DFT results

We ran DFT (PBEsol) on a (010)-oriented surface of AgBi2Se3Cl in P2_1/m (8.2 Å thick layer) and found that its average nearest-neighbor distance ⟨dNN⟩ is 2.645 Å, its slab thickness between the outermost nuclei is 7.159 Å and its minimum distance between any two atoms is 2.495 Å.